- SiO2/4H-SiC (polar faces, model 2), model's 3 C atoms bonded to three Si and one O in the 4H-SiC in a stack: PBEsol on HSE06 geometries (remark: atoms' shifts narrowly missed their lab check; one small model of the interface) mean initial-state C 1s binding-energy shift (relative to the mean line inside the 4H-SiC) 1.60 eV, lowest initial-state C 1s binding-energy shift (relative to the mean line inside the 4H-SiC) 1.56 eV, highest initial-state C 1s binding-energy shift (relative to the mean line inside the 4H-SiC) 1.62 eV
- TaC(001)/m-HfO2(001)/TaC(001) MIM structure, model's 10 C atoms bonded to five Ta and one Hf in the electrode in a stack: PBEsol on r2SCAN geometries (remark: atoms' shifts narrowly missed their lab check; one small model of the interface) mean initial-state C 1s BE shift vs. the mean BE inside the electrode -0.08 eV, minimum initial-state C 1s core-level shift relative to the mean line inside the electrode -0.21 eV, maximum initial-state ΔEB(C 1s) relative to the mean EB inside the electrode 0.20 eV